Calculated properties

With MACE-MPA-0 (machine-learned potential), we obtain for SnZnCu2O4 (P-3m1) (remark: without LO-TO splitting) a highest optical phonon frequency at Γ of 658 cm-1.
Calculations on ZnCd3S3Se (R3m) (+1.6% biaxial strain in the (10-10) plane) with Stillinger-Weber (force field) (remark: without LO-TO splitting) yield a highest optical phonon frequency at Γ of 405 cm-1.
Calculations on Ti3VWC5 (R3m) with PET-OMAD-S (machine-learned potential) (remark: without LO-TO splitting) yield a highest optical phonon frequency at Γ of 705 cm-1.
With PET-OMAD-S (machine-learned potential), we obtain for ReO3-type WO3 (-1.5% uniaxial strain along [110]) (remark: without LO-TO splitting) a highest optical phonon frequency at Γ of 604 cm-1.